compound  space group  case  functional  ΔE_sub [eV]
CuAl7  P2/m, no. 10  Pb-for-Al substitution (Pb_Al) (site 2 of 5), 1 in 28  r2SCAN+rVV10  1.7